Simulation summary

- barium gold arsenide (BaAu₄As₂) (space group #12), (100) face, 12.0 Å thick film: DFT-PBEsol work function φ 3.74 eV
- V-Ru-Fe compound V₅Ru₂Fe (space group #139), (100) face, 6.2 Å thick film: DFT (r2SCAN) work function φ 4.76 eV
- Zr-Ta-Rh compound Zr₂TaRh (space group #123), (110) face, 4.6 Å thick film: DFT (LDA) work function φ 3.35 eV
- Mn-Pt-Zn compound MnPt₆Zn₅ (space group #65), (010) face, 12.0 Å thick film: hybrid DFT (HSE06) (remark: not the ground state) work function φ 4.60 eV
- MgTiZn2, (110) film, about 9 Å thick, with Cd for the outermost Mg: hybrid DFT (HSE06) work function φ 4.59 eV
- Pd-Au-In compound Pd₂Au₃In₈ (space group #65), (010) face, 13.0 Å thick film: N12 work function φ 4.00 eV
- Ta2Mo3 (space group R-3m), (0001) surface, 9.3 Å film: hybrid DFT (HSE06) work function φ 3.73 eV
- Fe4Pt5Ni (space group P4/mmm), (110) surface, 7.6 Å film: hybrid DFT (HSE06) work function φ 4.69 eV
- vanadium tungsten germanide (VWGe₄) (space group #12), (110) face, 9.1 Å thick film: DFT-PBEsol work function φ 4.86 eV
- Ti5Ru4Rh (space group P4/mmm), (110) surface, 8.6 Å film: HSE12 work function φ 4.64 eV
- strontium gold phosphide (SrAu₂P) (space group #119), (100) face, 6.5 Å thick film: hybrid DFT (HSE06) work function φ 3.55 eV
- Mn2PtPd (space group Pmmm), (110) surface, 6.6 Å film: DFT-PBEsol (remark: not the ground state) work function φ 4.69 eV
- tin telluride (SnTe₂) (space group #164), (0001) face, 11.4 Å thick film: MS-PBEl work function φ 4.82 eV
- Ca-Ni-In compound Ca₃Ni₄In₄ (space group #217), (001) face, 7.7 Å thick film: DFT (LDA) work function φ 4.26 eV
- titanium telluride (TiTe) (space group #62), (110) face, 9.7 Å thick film: MGGAC work function φ 4.21 eV
- Rh-Ni compound Rh₃Ni (space group #221), (111) face, 4.3 Å thick film: DFT-PBEsol work function φ 5.24 eV
- W-Ni compound W₄Ni₉ (space group #166), (10-11) face, 3.9 Å thick film: r2SCAN+rVV10 work function φ 4.90 eV
- Mg-Rh-Cu compound Mg₅Rh₆Cu (space group #71), (001) face, 13.0 Å thick film: WC work function φ 3.94 eV
- Ti-Nb-Ru compound Ti₂Nb₃Ru₅, (100) slab, approximately 13 Å thick, {211} in cubic notation: HISS work function φ 4.04 eV
- TaHfSe₂Te₂ (space group #10), two-dimensional crystal, layer count 1: rVV10 work function φ 4.68 eV
- HfZrNb2Si2 (space group I4mm), (100) surface, 5.7 Å film: hybrid DFT (HSE06) work function φ 3.87 eV
- yttrium gold copper silicide (YAuCuSi₂) (space group #119), (100) face, 6.1 Å thick film: HSEsol work function φ 4.35 eV
- GeO₂, (001) slab, thickness ≈ 10 Å, Se substituted for the outermost O: DFT (r2SCAN) work function φ 4.86 eV
- Zr2S3 (space group C2/m), (010) surface, 21.4 Å film: DFT (r2SCAN) work function φ 4.10 eV
- Sn₃Ti₂S₆Se₄ (space group #12), two-dimensional crystal, layer count 1: vdW-DF-cx work function φ 6.04 eV
- Co-Pd-Ni compound CoPdNi₂ (space group #156), (11-20) face, 6.4 Å thick film: DFT-PBEsol work function φ 4.68 eV
- SrNi2Ga2 (space group Fddd), (010) surface, 7.8 Å film: optPBE-vdW work function φ 3.67 eV
- hafnium cobalt copper germanide (Hf₂CoCuGe₂) (space group #156), (11-20) face, 8.1 Å thick film: AM05 work function φ 4.01 eV
- Cu-Al compound Cu₂Al (space group #164), (10-10) face, 3.6 Å thick film: hybrid DFT (HSE06) work function φ 3.79 eV
- ZrPdIn2 (space group Cmcm), (001) surface, 10.4 Å film: optB88-vdW work function φ 4.31 eV
- Ti-Mo compound Ti₃Mo₂, (0001) slab, approximately 9 Å thick, {111} in cubic notation: DFT (LDA) work function φ 3.95 eV
- calcium platinum hydride (CaPtH₄), (001) slab, thickness t ≈ 10 Å (ordered-cell indices), Br substitution at the outermost H sites: DFT (LDA) work function φ 3.74 eV